Calculated properties

According to transition-state theory on rev-vdW-DF2//r²SCAN+rVV10, the reaction RuO4 → RuO4* (with its Ru=O added across a bond of the surface's Si, which opens) on a-Si3N4 with 4.3 F/nm² and 4.3 NH/nm² (supercell area 1.16 nm², p_gas = 10 Pa) (remark: this method missed its lab check on sticking probabilities; its edge-sharing tetrahedra may be unusually reactive; one patch of a glass that a learned potential made; the product can fall back, so it assumes a further step that takes 1 s; the slab has a lower form; with estimated vibrations) has a log10 of the net rate per site in s⁻¹, ignoring competing reactions (150 °C) of -13.3, a log10 of the net rate per site in s⁻¹, ignoring competing reactions (250 °C) of -13.3, a log10 of the net rate per site in s⁻¹, ignoring competing reactions (350 °C) of -13.3 and a log10 of the net rate per site in s⁻¹, ignoring competing reactions (450 °C) of -13.2.
According to PBEsol, AuLi2Sn (#216) (structure optimized with r2SCAN) has a product ρλ of resistivity and mean free path (constant mean free path) of 12.0 ×10⁻¹⁶ Ω m².
According to ωB97M-V//r²SCAN+rVV10, (dimethylamino)trimethylsilane adsorbed on a-HfO2 slab with 6.7 surface OH per nm² (A = 1.19 nm² per cell) (remark: not checked against measurements; one patch of a glass that a learned potential made) has a molecular adsorption energy (negative if bound) of -1.31 eV.
At the HSE06 level, an adsorbed H adatom on a free-standing single puckered layer of GeS (remark: such sites, shapes and spins missed their lab check) shows a height of the H atom above the sheet's outer atomic plane (charge 0) of 0.57 Å, a Bader charge of the H atom (charge 0) of -0.30 e, a net spin moment (charge -1) of 0.0 μB, a distance from the H atom to its nearest neighbour, Ge (charge -1) of 1.79 Å, a height of the H atom above the sheet's outer atomic plane (charge -1) of 0.35 Å and a Bader charge of the H atom (charge -1) of -0.41 e.
According to r²SCAN+rVV10, the reaction Si-CH3 + HCl → Si-Cl + CH4 of one molecule with one Si-CH3 bond in hydrogenated amorphous silicon carbide (SiC:H) with 42% H (modelled as Si40C44H60) (at one 1.88 Å bond picked for a low transition state and as typical, with the attacked Si bonded to 4 C, and the leaving C to 3 H and 1 Si at angles of 106°, 108° and 120° to the bond, at the transition state) (remark: the glass is a bond-switching model; a higher saddle may lie on the way) has a Bader charge of the attacked Si of 2.73 e, a Bader charge of the leaving C of -0.59 e, a Bader charge of the molecule's Cl of -0.68 e and a Bader charge of the transferred H of 0.27 e.
At the r²SCAN+rVV10 on rescaled r²SCAN geometries level, O interstitial migration in Pd (#225) (remark: the same calculation in r2SCAN missed its lab check on diffusivities; run without spin, though r2SCAN would give the crystal moments) shows a migration barrier for diffusion in three dimensions (without zero-point energy) of 0.78 eV and a migration barrier for diffusion in three dimensions (with zero-point energy from r2SCAN) of 0.75 eV.
At the scalar-relativistic r²SCAN level, an isolated Se⁰–Ir⁰ atom pair (lowest-lying state found, classical elastic scattering, repulsive part of the interaction, Ir initially at rest, vs. Se lab kinetic energy) (remark: not checked against measurements) shows a nuclear stopping cross section (at 141 eV) of 274 eV Å², a nuclear stopping cross section (at 423 eV) of 547 eV Å², a nuclear stopping cross section (at 1411 eV) of 1040 eV Å² and a nuclear stopping cross section (at 4233 eV) of 1730 eV Å².
According to PBE0-D3(BJ), gaseous HfMe2 has an energy of the triplet relative to the singlet of 27.8 kJ/mol.
At the harmonic transition-state theory on rev-vdW-DF2 level, the reaction Ta(C2H5)Br4* → TaBr4* + C2H5* on Al-terminated Al3Ta(110) (remark: this method missed its lab check on barriers; the barrier may be too low, as DFT didn't follow the whole path) shows a log10 of the forward rate constant in s⁻¹ (200 °C) of 11.0, a log10 of the forward rate constant in s⁻¹ (300 °C) of 11.3, a log10 of the forward rate constant in s⁻¹ (400 °C) of 11.6 and a log10 of the backward rate constant in s⁻¹ (300 °C, per site at unit coverages) of 1.0.
According to transition-state theory on HSE06-D3(BJ)//r²SCAN+rVV10, the reaction O-H* + WCl5 → O-WCl4* + HCl at a full inhibitor layer of bis(dimethylamino)dimethylsilane (bound by SiMe2(NMe2)2 + H* → SiC4H12N* + C2H7N; 1.8 per nm²), less one molecule per cell, on amorphous Al2O3 with 7.2 OH per nm² (1.11 nm² cell, gas at 10 Pa) (remark: not checked against measurements; one patch of a glass that a learned potential made; the slab has a lower form; with estimated vibrations) has a log10 of the net rate per site in s⁻¹, ignoring competing reactions (250 °C) of 4.1, a log10 of the net rate per site in s⁻¹, ignoring competing reactions (400 °C) of 4.0 and a log10 of the net rate per site in s⁻¹, ignoring competing reactions (550 °C) of 4.0.
According to PBEsol, a single Cu atom adsorbed on a pseudomorphic Ru single layer on Cu(111) (remark: the same calculation in r2SCAN+rVV10 missed its lab check on metal adatoms; the adatom is metastable, as it's lower once it enters or rearranges the surface; the adatom is partly embedded, or the surface buckles under it; the added element's arrangement is assumed) has an adsorption energy from the free atom (negative if bound) of -4.093 eV.
At the binary-encounter-Bethe (BEB) theory on Hartree-Fock orbitals with an ωB97M-V threshold level, gaseous NHBr2 (name: dibromoamine) (remark: not checked against measurements) shows an electron-impact ionization rate coefficient (Maxwellian electrons, kT = 2 eV) of 2.9e-16 m³/s, an electron-impact ionization rate coefficient (Maxwellian electrons, kT = 3 eV) of 2.4e-15 m³/s, an electron-impact ionization rate coefficient (Maxwellian electrons, kT = 5 eV) of 1.5e-14 m³/s and an electron-impact ionization rate coefficient (Maxwellian electrons, kT = 10 eV) of 7.5e-14 m³/s.
According to r²SCAN+rVV10, O3 adsorbed on bare Ge(100), with buckled dimers (p(2×2)) (coverage 0.78 per nm², intact) (remark: this method missed its lab check; at best metastable, as a reacted form is lower in r2SCAN+rVV10) has an adsorption energy (negative if bound) of -3.79 eV.
At the PBEsol level, the band of the O-H stretch of hydrogen-bonded OH bonded to Si (the lower in wavenumber of 2 such; one mode per cell) at the reacting site after the step O-H* + SiMe3Cl → O-SiMe3* + HCl on a-SiO2 with 4.1 surface OH sites per nm² (in-plane cell area of 1.5 nm²) (remark: one small patch, and a learned potential made the glass; the product may have lower forms) shows a mean length of the stretching bonds of 1.001 Å.
According to rev-vdW-DF2, Co(CH3NC(CH3)NCH2)(Me-amd) adsorbed on Co/Si-terminated CoSi(100) (Me-amd: N,N'-dimethylacetamidinate) (remark: some starts fell apart, so it may be short-lived) has a shortest bond from adsorbate Co to surface Si of 2.18 Å, a shortest bond from adsorbate Co to surface Co of 2.45 Å, a shortest bond from adsorbate C to surface Co of 2.00 Å, a shortest bond from adsorbate N to surface Si of 1.80 Å, a shortest bond from adsorbate N to surface Co of 1.94 Å and a Co-C bond length within the adsorbate of 2.27 Å.
At the transition-state theory on HSE06-D3(BJ)//r²SCAN+rVV10 level, the reaction O-H* + MoOCl4 → O-MoCl4(OH)* on amorphous Si2N2O with 1.7 NH2, 3.4 OH and 3.4 NH per nm² (1.18 nm² cell, gas at 10 Pa) (remark: r2SCAN+rVV10 missed its lab check on sticking probabilities; a higher saddle may lie on the way; its edge-sharing tetrahedra may be unusually reactive; one patch of a glass that a learned potential made; the product can fall back, so it assumes a further step that takes 1 s; the product is barely a minimum; the slab has a lower form; with estimated vibrations) shows a log10 of the net rate per site in s⁻¹, ignoring competing reactions (150 °C) of -11.2, a log10 of the net rate per site in s⁻¹, ignoring competing reactions (250 °C) of -11.3, a log10 of the net rate per site in s⁻¹, ignoring competing reactions (350 °C) of -11.8 and a log10 of the net rate per site in s⁻¹, ignoring competing reactions (450 °C) of -12.2.